DFT results

Compound & Space group & System & Theory & Remark & Substitution energy [eV] \\
\hline
tetragonal TiS$_{2}$ & I4$_{1}$/amd & Al at the Ti position, 1/8 substitution & HSE06 & - & 2.46 \\
orthorhombic ordered In$_{0.5}$Ga$_{0.5}$P$_{0.5}$Sb$_{0.5}$ & I2$_{1}$2$_{1}$2$_{1}$ & S at the P position, 1/8 substitution & PBEsol & doubtful & -0.01 \\
orthorhombic Al$_{3}$CuRh$_{4}$ & Pmmm & Pt at the Rh position (next to 8 Al and 6 Rh), 1/16 substitution & optB88-vdW & doubtful: it includes the strain energy of another functional's geometry & -0.09 \\
rhombohedral Sn$_{4}$SbP$_{2}$ & R$\bar{3}$m & In at the Sn position (6-fold site), 1/16 substitution & HSE06 & doubtful: it includes the strain energy of another functional's geometry & -0.15 \\
orthorhombic Ga$_{4}$CuPt$_{3}$Y$_{2}$ & C222 & Lu at the Y position, 1/6 substitution & HSE06 & - & 0.26 \\
cubic Pt$_{7}$Mg & Fm$\bar{3}$m & Cu at the Pt position (next to 12 Pt), 1/28 substitution & PBEsol & - & 0.11 \\
rhombohedral Mo$_{4}$WNb$_{2}$ & R3m & Cr at the Mo position (next to 4 Mo and 4 Nb), 1/16 substitution & HSE06 & doubtful: it includes the strain energy of another functional's geometry & 1.50 \\
cubic GaIrFeTi & F$\bar{4}$3m & Ru at the Ir position, 1/8 substitution & SCAN+rVV10 & doubtful: it includes the strain energy of another functional's geometry & 0.73 \\
monoclinic ordered In$_{0.875}$Ga$_{0.125}$Te & C2 & Sn at the In position (site 5 of 5), 1/14 substitution & r²SCAN & - & 1.09 \\
trigonal Mo$_{5}$NbTaP$_{7}$ & P3m1 & As at the P position (site 2 of 7), 1/21 substitution & PET-OMAD-S (machine-learned potential) & - & 0.91 \\
cubic NbBaO$_{3}$ & - & W at the Nb position, 1/7 substitution & PET-MAD-S 1.6 (machine-learned potential) & - & 2.38 \\
SrTiSi2O7 & Cmcm & Fe substituting for Si, 1 in 8 & PBEsol & doubtful: the cell isn't fully relaxed & 6.36 \\
barium praseodymium copper oxide BaPr$_{2}$CuO$_{5}$ & P4/mbm, #127 & F-on-O substitution (4-fold site), 1/20 substitution & PBEsol & - & -0.89 \\
Nb15Rh & Pm-3m & Sc substituting for Nb (site 4 of 4), 1 in 30 & r²SCAN & - & 0.61 \\
tetragonal AlB$_{2}$As$_{3}$ & I$\bar{4}$m2 & Cd at the Al position, 1/9 substitution & LDA & doubtful: it includes the strain energy of another functional's geometry & 1.11 \\
trigonal AlInLa & P31m & Sn at the In position, 1/9 substitution & HSE06 & - & -0.20 \\